Q: What does HSE give for HfZr2WN4 [P2/m]?
A: The computed energy gap is 0.0 eV.

Q: What does HSE give for BaCdGaGe2 [I-4m2]?
A: The computed energy gap is 0.0 eV.

Task: estimate the HSE result for HgMn4S2Te3 [R3m] (remark: not the ground state).
Answer: computed energy gap 0.8 eV

Task: estimate the HSE03 result for Ti2CuAl [P4/mmm].
Answer: computed energy gap 0.0 eV

Task: estimate the r²SCAN result for SrFeCoP2 [I-4m2].
Answer: computed energy gap 0.0 eV

Q: What does r²SCAN+D3(BJ)-ATM+SOC give for In4GaP3As2 [R3m]?
A: The computed energy gap is 0.2 eV.

Task: estimate the vdW-DF-C09 result for BaLaAgS3 [Cmcm].
Answer: computed energy gap 1.7 eV

Q: What does HSE03 give for Sc4IrPd3 [P4/mmm]?
A: The computed energy gap is 0.0 eV.

Task: estimate the HSE06+D3(BJ) result for SnPt2S2Se4 [C2/m].
Answer: computed energy gap 0.5 eV

Task: estimate the HSE result for tetragonal rutile SnO2 (uniaxial strain ∥ [110]: -4.5%, transverse dimensions constant).
Answer: computed energy gap 3.3 eV
In experiments on unstrained SnO2 (tetragonal, P42/mnm), the band gap is 3.54 eV (300 K).

Q: What does TM give for Al2NP [Cm] (under uniaxial strain of -1% in the [100] direction)?
A: The computed energy gap is 0.2 eV.

Q: What does HSE give for Sn6S2Se3Te [P2/m] (in the unit cell of Pb6S2Se3Te)?
A: The computed energy gap is 0.0 eV.